First-principles data

[rev-vdW-DF2] Mo(CH2CHCHCH2)3* → Mo(CH2CHCHCH2)2(CH2CHCCH2)* + H* on Mo(110) already carrying 9.1 × 10¹⁴ CO/cm², in-plane cell area 1.75 nm²: r(C···H) of the scissile bond in the transition structure = 1.67 angstrom, imaginary frequency of the transition state (magnitude, rigid slab) = 877 cm^-1, net adsorbate charge at the transition state from Bader analysis = -0.82 e, ZPE correction to the forward barrier = -0.36 eV
[rev-vdW-DF2] elementary step CH3CHCHC* + * → CH3CCHC* + H* on Ni2Al3(10-11) with Al termination: r(C···H) of the scissile bond in the transition structure = 1.59 angstrom, imaginary frequency of the transition state (magnitude, rigid slab) = 1150 cm^-1, net adsorbate charge at the transition state from Bader analysis = -3.12 e, ZPE correction to the forward barrier = -0.21 eV
[rev-vdW-DF2] conversion of the ring species cyclo[CCHCH2CHCHCHCHCH]* to cyclo[CCCH2CHCHCHCHCH]* with release of H* onto Rh(100): r(C···H) of the scissile bond in the transition structure = 1.56 angstrom, imaginary frequency of the transition state (magnitude, rigid slab) = 777 cm^-1, net adsorbate charge at the transition state from Bader analysis = -0.44 e, ZPE correction to the forward barrier = -0.15 eV
[rev-vdW-DF2] reaction NiCp(NO)* → Ni(cyclo[CCHCHCHCH])(NO)* + H* on Ni/Si-terminated NiSi(111) precovered with 4.3 I per nm², in-plane cell area 1.16 nm² (remark: the barrier may be too high, as the path starts above the reactants' lowest state; the layer rearranges into a higher form than its reference, and a lower one may exist): r(C···H) of the scissile bond in the transition structure = 1.56 angstrom, imaginary frequency of the transition state (magnitude, rigid slab) = 1315 cm^-1, net adsorbate charge at the transition state from Bader analysis = -2.51 e, ZPE correction to the forward barrier = -0.19 eV
[rev-vdW-DF2] reaction Ni(Me-amd)2* → Ni(CH3NC(CH3)NCH2)(Me-amd)* + H* on Al/Ni-terminated NiAl(110) precovered with 7.3 CH3 per nm², 1.64 nm² cell, Me-amd: N,N'-dimethylacetamidinate (remark: the barrier may be far too high, as the path may not begin at the reactant's lowest pose; the surface itself rearranges; the layer rearranges into a higher form than its reference, and a lower one may exist): r(C···H) of the scissile bond in the transition structure = 1.67 angstrom, imaginary frequency of the transition state (magnitude, rigid slab) = 691 cm^-1, net adsorbate charge at the transition state from Bader analysis = -2.21 e, ZPE correction to the forward barrier = -0.14 eV
[rev-vdW-DF2] C2H6(ads) → C2H5(ads) + H(ads) on the W(110) surface: r(C···H) of the scissile bond in the transition structure = 1.53 angstrom, imaginary frequency of the transition state (magnitude, rigid slab) = 1015 cm^-1, net adsorbate charge at the transition state from Bader analysis = -0.36 e, ZPE correction to the forward barrier = -0.15 eV
[rev-vdW-DF2] the reaction Ru(acac)3* → Ru(CH3C(O)CC(CH3)O)(acac)2* + H* on Al-terminated RuAl(100) precovered with 14.9 Al per nm², 1.61 nm² cell, acac: acetylacetonate (remark: the barrier may be far too high, as the path may not begin at the reactant's lowest pose; the layer is metastable; the barrier may be too low, as DFT didn't follow the whole path): r(C···H) of the scissile bond in the transition structure = 1.58 angstrom, imaginary frequency of the transition state (magnitude, rigid slab) = 965 cm^-1, net adsorbate charge at the transition state from Bader analysis = -2.45 e, ZPE correction to the forward barrier = -0.18 eV
[rev-vdW-DF2] transfer of one H atom from adsorbed cyclo[CH2CHCHCHCHCH] to the Ir(100) surface to leave adsorbed C6H6: r(C···H) of the scissile bond in the transition structure = 1.33 angstrom, imaginary frequency of the transition state (magnitude, rigid slab) = 393 cm^-1, net adsorbate charge at the transition state from Bader analysis = -0.04 e, ZPE correction to the forward barrier = -0.13 eV